alpha-Al2O3, gallium–magnesium defect pair (Ga_Al–Mg_Al), charge +2, spin 3/2, about C1 symmetry, nucleus: Mg with 6 O at 1.89 to 2.22 Å, part of the defect, 3.25 Å from the atom with the most spin
functional: HSE06
remark: the isotropic part lacks core polarization
²⁵Mg Fermi contact term a_iso: 0.04 MHz
anisotropic ²⁵Mg hyperfine coupling constant b (A∥ = a + 2b): -0.07 MHz

S-substituted reconstructed clean monoclinic HfO2(001), with 11.4 S per nm² on O sites, recoil ejection of HfS from the surface, HfS with its bridging ligands kicked collectively along the outward normal, 2 Hf–O + 4 Hf–S + 2 S–Hf bonds to the surface, Hf depth 1.36 Å below the top atom, cell area 1.06 nm², 0 K
functional: PBEsol on r2SCAN geometries
remark: not checked against measurements
energy to remove a neutral HfS fragment to infinity without any relaxation: 15.30 eV